Crystal & Space group & System & Theory & Remark & Result \\
\hline
tetragonal (P42/nmc) Hf0.5Zr0.5O2 with uncompensated vacancies on 1.56% of the O sites & - & clamped to the polar phase's (001) plane at 0% biaxial strain, in its own lowest orientation, one quasi-random Hf16Zr16O63 cell & DFT (PBEsol) & not checked against measurements & mean optical permittivity 5.56 \\
clean GaN(0001)-(2×2) surface with Ga adatoms & - & reaction NH3(g) → NH2* + H* (dissociative adsorption; NH2 goes to the Ga rest atom and H to the Ga adatom) at an adatom and the nearest rest atom (bare Ga and bare Ga), 1.05 nm² surface cell & r2SCAN+rVV10 & - & zero-point correction to the activation barrier (from the adsorbed state) -0.21 eV; zero-point correction to the transition-state energy (relative to the separated reactants) -0.09 eV; zero-point correction to the adsorption energy before reaction 0.12 eV; zero-point correction to the reaction energy (from the separated reactants to the product) -0.04 eV \\
NH$_3$ on the bare gold (111) surface & - & molecular adsorbate, areal density 0.86 nm⁻² & r2SCAN+rVV10 & the real surface's reconstruction is left out & net Bader charge on the adsorbate 0.17 e; work function change on adsorption -0.86 eV \\
bond scission of adsorbed CH$_2$CC that gives CHCC* and H* on rhodium (211) & - & - & optB88-vdW//rev-vdW-DF2 & the same calculation in rev-vdW-DF2 missed its lab check & activation barrier from the adsorbed reactant 1.04 eV \\
gas-phase DEA reaction SnCl(OH) + e⁻ → Sn(OH) + Cl⁻ & - & - & PBE0-D3(BJ)//ωB97X-D3(BJ) & not checked against measurements & thermochemical threshold energy at 0 K 0.62 eV \\
NH$_3$ adsorbed on amine-functionalized monoclinic HfO$_2$(001) with bridging NH$_2$ and bridging OH at 3.8 and 3.8 per nm², respectively & - & molecular adsorbate, areal density 0.95 nm⁻² & r2SCAN+rVV10 & the surface is metastable, as it has a lower form & shortest bond from adsorbate N to surface Hf 2.42 Å; shortest hydrogen bond (N-H···O, from the adsorbate's H to the acceptor) 2.20 Å; largest change in N-H bond length on adsorption 0.007 Å \\
amorphous InGaZnO_x (In/Ga/Zn molar ratio 3/1/1) & - & hydroxyl's O at an O vacancy holding two H (charge +2) & LAK on r2SCAN geometries & such values missed their lab check; a learned potential made the glass & size of the quadrupole coupling C_Q of ¹⁷O (mean over 4 sites) 5.66 MHz; size of the quadrupole coupling C_Q of ¹⁷O (lowest of 4 sites) 4.93 MHz; size of the quadrupole coupling C_Q of ¹⁷O (highest of 4 sites) 6.36 MHz; scatter (1σ) of the size of the quadrupole coupling C_Q of ¹⁷O (over 4 sites) 0.63 MHz \\
polar orthorhombic (Pca21) Hf0.5Zr0.5O2 with Ca on 3.12% of the cation sites and compensating vacancies on 1.56% of the O sites & - & (111) film at +2% biaxial strain, one quasi-random Zr16Hf15CaO63 cell, uniform polarization reversal with the polar and spacer layers swapping roles & DFT (r2SCAN) & not checked against measurements & energy of the reversed state relative to the start, with the dopants left in place 9.4 meV per formula unit; spontaneous polarization (half the charge switched along c) 42.8 μC/cm² \\
product adduct of Al(CH$_3$)$_2$Cl and Si(CH$_3$)(OSiH$_3$)$_3$ resulting from the gas-phase reaction between Al(CH$_3$)$_3$ and SiCl(OSiH$_3$)$_3$ & - & singlet; second reactant: a molecular model of a chloride; surface modeled: silica & PBE0-D3(BJ)//ωB97X-D3(BJ) & not checked against measurements & enthalpy at 298 K relative to the separated reactants -162.5 kJ/mol \\
amorphous InGaZnO_x (In/Ga/Zn molar ratio 1/3/6) & - & Zn atom (bonded to 4 O; 3.42 Å from the defect) at interstitial H (charge -1; as a hydroxyl; nearest metals Zn at 2.4 Å, Ga at 2.4 Å, Zn at 2.6 Å, Ga at 2.9 Å and Zn at 3.2 Å) & DFT (r2SCAN) & not checked against measurements; a learned potential made the glass; it may ionize in a larger cell; metals trap two of the electrons, and in HSE06 such forms are almost never as stable as charge +1; without the cell's charged background, about 0.2 eV higher per unit of positive charge; with the core hole its sign may differ & initial-state Zn 1s binding-energy shift (relative to its element's mean in the defect-free film) 0.13 eV; initial-state Zn 1s binding-energy shift (relative to the same atom without the defect) -0.05 eV \\
the aqueous equilibrium [OsO4(OH)]⁻ + H2O ⇌ [OsO4(OH)2]²⁻ + H⁺ & - & - & LC-ωPBE-D3(BJ)/SMD//B3LYP-D4 with no outer waters and a literature proton hydration energy & the same calculation in ωB97M-V/SMD missed its lab check; the method's mean absolute error on like measurements is 4.1 log units & pKa at 25 °C 25.6 \\
clean tungsten (110) surface & - & reaction C4H10N* → C4H9* + HN* at a full inhibitor layer of butylamine (bound by BuNH2 → C4H10N* + ½ H2; 6.1 per nm²), 1.48 nm² supercell & optB88-vdW//r2SCAN+rVV10 & r2SCAN+rVV10 missed its lab check on layers' densities and losses; the products may lie far above their lowest places & reaction energy (to the adsorbed products) -0.23 eV \\
amorphous Si$_3$N$_4$ surface with 4.3 NH$_2$ nm⁻² and 4.3 NH nm⁻² & - & reaction [C5H7O2]* + Hf(OtBu)4 → OtBu* + [C5H7O2]Hf(OtBu)3 (Hf(OtBu)4 = tetrakis(tert-butoxo)hafnium) at a full inhibitor layer of acetylacetone (enol) (bound by Hacac + NH2* → C5H7O2* + NH3; 3.4 per nm²), 1.16 nm² slab cell, gas phase at 10 Pa & transition-state theory on rev-vdW-DF2//r2SCAN+rVV10 & not checked against measurements; from a constrained structure, not a true saddle; its edge-sharing tetrahedra may be unusually reactive; one patch of a glass that a learned potential made; the slab has a lower form; with estimated vibrations & log10 of the reaction probability per collision (250 °C) -73.4 \\
clean TiN(100) & - & C atom (in C9H17HfN2; bonded to 3 H and N; one of 4 alike) of the adsorbed product of the step HfCp(NMe2)3 → Hf(C5H5)(NMe2)2* + NMe2*, 0.86 nm⁻² coverage & RPBE ΔSCF on r2SCAN+rVV10 geometries & not checked against measurements; the program warned about the relaxation's electronic state; the product may have lower forms; the hole is probably overscreened in this small cell & core-level C 1s binding-energy shift (relative to C bonded to 3 H and N in gaseous HfCp(NMe2)3, after adding the adsorbate-free surface's work function) -1.58 eV \\
Si-terminated bare CoSi$_2$(111) surface (outermost trilayer Si-Co-Si) & - & intact adsorbed TiF4, 0.91 nm⁻² coverage & r2SCAN on r2SCAN+rVV10 geometries & - & work function with the adsorbate 5.41 eV \\
amorphous sp²-bonded BN & - & reaction B-N + HF → B-F + H-N of one molecule with one B-N bond, at one 1.48 Å bond picked for a low transition state, with the attacked B bonded to 3 N, and the leaving N to 3 B at angles of 102° and 143° to the bond & transition-state theory on r2SCAN+rVV10 & not checked against measurements; the glass is a bond-switching model; the highest of 2 saddles; the H passes by way of another atom; no tunnelling or back reaction & log10 of the prefactor in s⁻¹ (including the zero-point term, 25 °C) 12.5; log10 of the rate constant in s⁻¹ (once the molecule is beside the bond, 400 °C) 11.8; log10 of the rate per bond in s⁻¹ (in equilibrium with the gas at 1 bar, 400 °C) 9.0; log10 of the prefactor in s⁻¹ (including the zero-point term, 400 °C) 12.2; log10 of the rate constant in s⁻¹ (once the molecule is beside the bond, 900 °C) 11.8; log10 of the rate per bond in s⁻¹ (in equilibrium with the gas at 1 bar, 900 °C) 7.5 \\
LuAu4 & I4/m & r2SCAN structure & r2SCAN with spin–orbit coupling + Boltzmann transport with a constant mean free path & the same calculation in r2SCAN missed its lab check & apparent carrier density from the size of the mean Hall coefficient at 295 K 2.56 ×10²² cm⁻³; Hall mobility at 295 K per nm of mean free path 1.47 cm²/(V s) \\
Pt & Fm$\bar{3}$m & Ta substituting for Pt at the (111) coherent twin boundary & DFT (r2SCAN) & not checked against measurements; the reference site may not be converged & segregation energy (on the site nearest the fault plane, negative if bound) -0.040 eV; segregation energy (on the lowest site near the fault, negative if bound) -0.045 eV \\
amorphous InGaZnO_x (In/Ga/Zn molar ratio 4/1/1) & - & O atom (bonded to 4 In; 3.77 Å from the defect) at interstitial H (charge +1; as a hydroxyl; nearest metals In at 2.4 Å, In at 2.6 Å, In at 2.7 Å, Zn at 2.7 Å and In at 3.1 Å) & DFT (r2SCAN) & not checked against measurements; a learned potential made the glass; without the cell's charged background, about 0.2 eV higher per unit of positive charge; with the core hole its sign may differ & initial-state O 1s binding-energy shift (relative to its element's mean in the defect-free film) -0.08 eV; initial-state O 1s binding-energy shift (relative to the same atom without the defect) 0.18 eV \\
Si(110) surface with all other sites capped by H & - & band of the bend of SiH bonded to Ge and two Si (mixed with the bend of SiH bonded to three Si; 3 modes per cell) at the reacting site before the step SiH2Cl2(g) → SiHCl2* + H* (at two bonded surface atoms (bare Ge and bare Ge)), cell area 1.3 nm² & rev-vdW-DF2 & not checked against measurements & infrared intensity (per cell, field normal to the surface) 2.6 km/mol \\
OsAl & Pm$\bar{3}$m & interstitial boron atom, most stable position, B coordination: 2 Al + 4 Os, B precursor: B$_2$H$_6$, by-product: H$_2$ & RPBE on rescaled r2SCAN geometries & not checked against measurements & solution energy (without zero-point energy) 1.10 eV; solution energy (with zero-point energy from r2SCAN) 0.81 eV \\
gaseous SnF4(C2H4)⁻ & - & doublet, anion of: (ethylene)tetrafluorotin & ωB97X-D3(BJ) & - & zero-point energy 1.598 eV \\
SrSnO$_3$ perovskite & - & (111) film at 0% biaxial strain, space group Pnma, pseudocubic axes a ≤ b ≤ c, single domain at 0 K and fixed strain & r2SCAN+rVV10 with PBEsol's Born charges and ε∞ & not checked against measurements & mean static permittivity 16.0; static permittivity normal to the film 16.8; static permittivity along a 16.3; static permittivity along b 15.9; static permittivity along c 15.9 \\
SiH3(NiPr2) adsorbed on bare Ge(100), with buckled dimers (p(2×2)) & - & coverage 0.78 per nm², intact & HSE06-D3//r2SCAN+rVV10 & the same calculation in r2SCAN+rVV10 missed its lab check & adsorption energy (negative if bound) -1.09 eV \\
planar-constrained hexagonal h-AlN with 33.3% of the cations replaced by Lu & - & in-plane lattice fixed to that of wurtzite (0001) at 0% biaxial strain, one Al$_{32}$Lu$_{16}$N$_{48}$ special quasirandom structure & r2SCAN+rVV10 & - & effective coordination number of Al 3.4; mean bond length of Al 1.853 Å; effective coordination number of Lu 4.3; mean bond length of Lu 2.133 Å; effective coordination number of N 3.2; mean bond length of N 1.905 Å \\
clean Si(001)-(2×1) capped with a single atomic layer of P & - & neutral P atom on Si's site, 2.36 nm² surface cell & RPBE//r2SCAN+rVV10 & r2SCAN+rVV10 missed its lab check & segregation energy from the ninth atomic layer to the second atomic layer (negative if favourable) 0.26 eV; segregation energy from the ninth atomic layer to the third atomic layer (between the dimer rows) (negative if favourable) 0.29 eV; segregation energy from the ninth atomic layer to the third atomic layer (under a dimer row) (negative if favourable) -0.31 eV; segregation energy from the ninth atomic layer to the fourth atomic layer (between the dimer rows) (negative if favourable) 0.25 eV; segregation energy from the ninth atomic layer to the fourth atomic layer (under a dimer row) (negative if favourable) -0.12 eV; segregation energy from the ninth atomic layer to the sixth atomic layer (negative if favourable) 0.08 eV \\
BMe3 adsorbed on Ru(0001), with a quarter layer of O in hcp hollows (2×2) & - & molecular adsorbate, areal density 0.99 nm⁻² & rev-vdW-DF2 & - & shortest bond from adsorbate B to surface O 1.64 Å \\
Si dangling bond back-bonded to three C atoms near the SiO$_2$/4H-SiC(11$\bar{2}$0) interface & - & 0.8 Å into the 4H-SiC from interface 2, total charge +1, reaction: Si-H + H in a bond of the channel → bare Si + H2 & hybrid DFT (HSE06) & one path at one site in one model; an end point may not be fully relaxed; a higher saddle may be missing; more than one step, with one saddle converged; this method missed its lab check & energy of the transition state relative to the neutral dangling bond alone, H2 in the gas and a hole at the valence edge of 4H-SiC 0.02 eV \\
sinoite (Si$_2$N$_2$O) & - & interstitial germanium atom, at the global minimum of its migration energy profile & hybrid DFT (HSE06) & not checked against measurements & relaxation volume (charge +2, Fermi level at the valence band top) 0.1 Å³; relaxation volume (charge +2, Fermi level at the conduction band bottom) 18.6 Å³ \\
a-InGaO (In:Ga = 1:5) & - & Ga atom (neighbours O at 1.86, 1.89 and 1.89 Å; nearest metal Ga at 2.80 Å; 1.6 Å from the defect) with the most spin in its sphere at an O vacancy (charge +1; the missing O was bonded to 3 Ga; nearest metals Ga at 1.6 Å, Ga at 1.8 Å, Ga at 2.1 Å, Ga at 3.2 Å and Ga at 3.9 Å) & DFT (r2SCAN) & a learned potential made the glass; this form is never the stable one in HSE06 & net s spin on the atom (in its PAW sphere) 0.082 electrons; net p spin on the atom (in its PAW sphere) 0.097 electrons; net d spin on the atom (in its PAW sphere) 0.014 electrons \\
single gas-phase pair of neutral Ar and La atoms & - & most stable electronic state found, E = 0 for the dissociated atoms & scalar-relativistic ωB97M-V & not checked against measurements & interaction energy (3.25 Å apart) 0.079 eV; interaction energy (3.5 Å apart) 0.046 eV \\
amorphous Al$_2$O$_3$ bearing 7.2 OH groups per square nanometer & - & N atom (bonded to 2 C and Mo, and to Al of the surface) of intact adsorbed Mo(NMe2)4, 0.90 nm⁻² coverage & r2SCAN ΔSCF on r2SCAN+rVV10 geometries & not checked against measurements; one small patch, and a learned potential made the glass; the surface is metastable, as it has a lower form; at best metastable, as a reacted form is lower & core-level N 1s binding-energy shift (relative to N bonded to 2 C and Mo in gaseous Mo(NMe2)4) 0.61 eV; initial-state part of the N 1s shift (relative to N bonded to 2 C and Mo in gaseous Mo(NMe2)4) 1.14 eV; final-state (screening) part of the N 1s shift (relative to N bonded to 2 C and Mo in gaseous Mo(NMe2)4) -0.53 eV \\